Calculated properties

NaHTeO4 (space group P21/c) by MACE-MPA-0 (machine-learned potential) -> heat of formation -1.3 eV/atom
hexagonal HgSbTe$_2$ (space group P$\bar{6}$m2) by DFT (PBE) -> heat of formation 0.1 eV/atom
trigonal Mn$_2$NiSSe$_2$ (space group P3m1) by DFT-LDA (remark: doubtful: it includes the strain energy of another functional's geometry) -> heat of formation -0.2 eV/atom
orthorhombic TaTi$_2$RuSi$_4$ (space group Pmmm) by DFT (PBEsol) -> heat of formation -0.5 eV/atom